Calculated properties

We ran r2SCAN on ScHf₄In (Cmmm, no. 65) and found that its formation enthalpy is -0.15 eV per atom.
We ran r2SCAN on NbPdZn2 (P4/mmm) and found that its formation enthalpy is -0.31 eV per atom.
We ran r2SCAN on SiBPN₄ (R3, no. 146) and found that its formation enthalpy is -0.96 eV per atom.
We ran r2SCAN+rVV10 on K3La2PaS6 (C2/m) and found that its formation enthalpy is -2.03 eV per atom.
We ran r2SCAN+rVV10 on Fr3HI2 (P-3m1) and found that its formation enthalpy is -1.17 eV per atom.
When Hf₆AuSb₂ (P6̄2m, no. 189) is calculated with r2SCAN, the formation enthalpy is -0.52 eV per atom.
When Nd₂HoIn₃Te₆ (C2/m, no. 12) is calculated with r2SCAN+rVV10, the formation enthalpy is -1.14 eV per atom.
We ran r2SCAN+rVV10 on Rb₅AgBi₂ (R3̄m, no. 166) and found that its formation enthalpy is -0.44 eV per atom.
When Nb₃Rh₂Pt₃ (Pmmm, no. 47) is calculated with r2SCAN, the formation enthalpy is -0.62 eV per atom.
We ran r2SCAN+U+rVV10 on Mn₂RhO₆ (P3̄1m, no. 162) and found that its formation enthalpy is -1.42 eV per atom.
When FeRhIr (I4mm) is calculated with r2SCAN, the formation enthalpy is -0.08 eV per atom.
We ran r2SCAN on VRh₆Pt (P4/mmm, no. 123) and found that its formation enthalpy is -0.21 eV per atom.